{"formula": "Al₃Pd₂La", "sg": "P6/mmm", "xc": "HSE06", "average DOS within approximately ±0.4 eV of the Fermi level [states/eV per atom]": 0.378}
{"formula": "Ga₂Ru", "sg": "Fddd", "case": "(001) surface, d_slab = 6.5 Å", "xc": "PBEsol", "work function φ [eV]": 4.47}
{"formula": "Sr2Cu2HfSe5", "sg": "C2/m", "case": "(010) surface, 4.0 Å film", "xc": "optPBE-vdW", "E_vac − E_VBM [eV]": 5.24}
{"formula": "Al₃CuY₃Ge₂", "sg": "P31m", "case": "neutral Al vacancy, 27-atom simulation cell", "xc": "PBEsol", "average DOS within approximately ±0.4 eV of the Fermi level [states/eV per atom]": 0.447}
{"formula": "Fe₉AlSi₆", "sg": "Amm2", "case": "small pair separation", "xc": "PBEsol", "remark": "doubtful", "total spin magnetic moment of the cell [μB]": 22.09, "energy change ΔE on forming the pair from isolated defects [eV]": 1.017}
{"formula": "MnSr₂TeO₆", "sg": "I4/m", "case": "(100) surface, d_slab = 8.4 Å", "xc": "SevenNet-0 (machine-learned potential)", "remark": "not the ground state", "surface energy per unit area [J m-2]": 0.89}
{"formula": "NbTaTi₂C₄", "sg": "P4mm", "xc": "PBEsol", "atomic volume [Å³/atom]": 10.5}
{"formula": "IrIn2O6", "sg": "P42/mnm", "xc": "r2SCAN", "atomic volume [Å³/atom]": 12.3}
{"formula": "Ni₅Pt₃", "sg": "P4/mmm", "case": "(110) surface, d_slab = 3.8 Å", "xc": "PBEsol", "spin polarisation of the electronic states near the Fermi level [%]": -61.29, "highest spin moment of any atom [μB]": 0.822}
{"formula": "Ni₂PtPdHf₄Si₄", "sg": "Pm", "xc": "HSE06", "atomic volume [Å³/atom]": 17.2}
{"formula": "Al₈HfSc₃", "sg": "R3m", "case": "Y on the Sc site (next to 12 Al, 1 Hf and 3 Sc), substituted fraction x = 1/12", "xc": "HSE06", "substitution energy [eV]": -0.08}
{"formula": "MoV₃", "sg": "Cmcm", "case": "(001) surface, d_slab = 4.3 Å", "xc": "LDA", "computed band gap E_g [eV]": 0.00}
{"formula": "SnMgSi₂O₆", "sg": "R3", "case": "2D form, 1 layer thick", "xc": "LDA", "remark": "doubtful", "E_vac − E_VBM [eV]": 4.85}
{"formula": "yttrium disulfide", "sg": "P2₁/c", "case": "(001) surface, d_slab = 15.4 Å", "xc": "r2SCAN", "surface energy per unit area [J m-2]": 0.79}
{"formula": "InPdLa", "sg": "P31m", "case": "neutral La vacancy, 27-atom cell, chemical potentials of the pure elements", "xc": "r2SCAN+SOC", "remark": "doubtful: it includes the strain energy of another functional's geometry", "ΔE_f [eV]": 3.30}
{"formula": "Th2NBiO", "sg": "I-4m2", "case": "P substituting for N, 1 in 5", "xc": "r2SCAN", "lattice constant a [Å]": 4.144, "unit cell dimension c [Å]": 13.15, "average distance from the impurity site to the 4 nearest atoms [Å]": 2.659, "change in cell volume per atom [%]": 3.841}